DFT results

Compound	Space group	System	Functional	Remark	Result
TaNb2WC4	R3m	-	rev-vdW-DF2	-	calculated band gap 0.00 eV
MgY2F8	C2/m	(001) surface, 12.9 Å film	HSE06	-	electron affinity 1.01 eV
Zr6PtPd	Pm-3	Ti dopant on a Zr site, sublattice concentration 1/24	r2SCAN	-	lattice constant a 5.441 Å; mean distance from the doped site to its 14 nearest neighbours 3.129 Å; change in volume per atom -0.909 %
Ca2MgCu4Ga3	C222	Li dopant on a Cu site (site 2 of 3), sublattice concentration 1/12	HSE06	-	density of states within about 0.4 eV of the Fermi level 0.385 states/eV per atom
Ba3Cu2O6	I4/mmm	-	MACE-MPA-0 (machine-learned potential)	-	shear modulus (Hill average) 39.98 GPa; Young's modulus (Hill average) 103.9 GPa; elastic constant C11 136.5 GPa; elastic constant C12 70.11 GPa; elastic constant C13 56.29 GPa; elastic constant C33 140.2 GPa
Rb2PdAgF6	I4/mmm	neutral F vacancy (site 1 of 2), 30-atom supercell	HSE06	doubtful: the run may have ended in a false, metastable or unconverged electronic or spin state	density of states within about 0.4 eV of the Fermi level 0.152 states/eV per atom
ZrSn3S5Te3	P3m1	As dopant on a S site (site 1 of 5), sublattice concentration 1/15	r2SCAN+D3(BJ)	-	substitution energy 1.09 eV
FeCoNi	-	(001) film, about 11 Å thick (on the ordered crystal's own axes), with Cu for the outermost Fe	HISS	-	largest spin moment on one atom 3.256 μB
CsRb3Cu2As2	Pm	-	r2SCAN	-	lattice constant a 6.320 Å; lattice constant b 6.216 Å; lattice constant c 6.928 Å
Ga3Al4P6Sb	R3m	neutral Sb antisite on the P site (site 4 of 6), 42-atom supercell, elemental reference states	r2SCAN	-	formation energy 0.91 eV
InAlPSb	Pmc21	Ge dopant on a Sb site, sublattice concentration 1/8	HSE06	doubtful	substitution energy 0.92 eV
RhCoCu2Al6	P3m1	neutral Rh antisite on the Al site (next to 6 Al, 3 Co, 1 Cu and 1 Rh), 30-atom supercell, elemental reference states	OFR2	doubtful: it includes the strain energy of another functional's geometry	formation energy 1.00 eV
Hf2Fe7	C2/m	neutral Fe vacancy (site 3 of 3), Hf-rich environment, 36 atoms per supercell	PBEsol	-	formation energy 1.71 eV
Ti6Sn2O(1 1 1) surface	Fm-3m	film thickness 19.1 Å	r2SCAN	-	work function 4.30 eV
MgZr4Zn	P4/mmm	Sc substituting for Zr (next to 4 Mg and 8 Zr), 1 in 16	PBEsol	-	substitution energy -0.09 eV
Sc2ZrGa2	-	(101) film, thickness ≈ 12 Å, indices referred to the ordered cell, In substituted for the outermost Ga	PBEsol	-	calculated band gap 0.00 eV
HfZrNb2Si2	I4mm	-	PBEsol	-	density of states within about 0.4 eV of the Fermi level 0.480 states/eV per atom
Sr2ZrO4	Pbam	-	HSE06	-	volume 14.9 Å³ per atom
MnPt3O8	R-3m	sheet, thickness of 2 layers	PBEsol+DMFT	not the ground state	largest lasting moment of a d shell in the paramagnet 3.011 μB; largest instantaneous moment of a d shell 3.193 μB
MgS2C2O6F6	R-3	-	HSE06+D3	-	volume 13.1 Å³ per atom
ScAl5N6	P31m	-	LDA	doubtful: it includes the strain energy of another functional's geometry	formation energy -1.94 eV per atom
NbV4In	F-43m	neutral vanadium antisite on the In site, 24-atom supercell	r2SCAN	-	mean outward shift of the defect site's first shell of neighbours -0.087 Å; largest shift of a host atom 0.094 Å
Sr2Zn4InAl3	C222	Ga dopant on a Zn site (site 2 of 3), sublattice concentration 1/12	BLYP	-	density of states within about 0.4 eV of the Fermi level 0.367 states/eV per atom
CaLa3Pt8	Cm	-	PBEsol	-	density of states within about 0.4 eV of the Fermi level 0.533 states/eV per atom
Cu2ZnGeS2Te2	Fmm2	-	HSE06	-	density of states within about 0.4 eV of the Fermi level 0.031 states/eV per atom
MgAu4Zn2Al(10-10) surface	R-3m	film thickness 6.5 Å	PET-OMat-S (machine-learned potential)	-	surface energy 0.79 J/m²
BaSrPtGe	R3m	-	mBEEF	-	density of states within about 0.2 eV of the Fermi level 0.631 states/eV per atom; mean Fermi velocity 3.119 10⁵ m/s
HfZr6C2N5	Imm2	B dopant on a N site (site 4 of 5), sublattice concentration 1/10	HSE06	-	density of states within about 0.4 eV of the Fermi level 0.222 states/eV per atom
Sc2AlNbO7(0 1 0) surface	Cm	film thickness 8.9 Å	HSE06	-	calculated band gap 5.47 eV
MgCdTe2(11-20) surface	R3m	film thickness 4.6 Å	HSE12	-	calculated band gap 3.42 eV
Cu14AlSn	Amm2	neutral B at an interstitial site, 48-atom supercell	HSE06	-	density of states within about 0.4 eV of the Fermi level 0.221 states/eV per atom
MgTl2SiSe4	I-42m	As dopant on a Se site, sublattice concentration 1/16	HSE06	doubtful: it includes the strain energy of another functional's geometry	substitution energy 2.29 eV